HSE06@PBE predicts that LiHS [Pmc21] has a calculated energy band gap of 4.56 eV.
LDA gives MnFe3In4 [P4/mmm] (remark: doubtful: it relaxed to a cell whose proportions differ from the given one's by over 8%) a bulk modulus B_0 of 101 GPa.
vdW-DF-cx gives Sc5In2N7 [C2/m] (C2/m order with 38% unlike pairs) a calculated smallest direct gap of 1.243 eV.
PET-MAD-S 1.6 (machine-learned potential) predicts that Zr2Ge [P4/nmm] has a formation energy per atom of -0.73 eV/atom.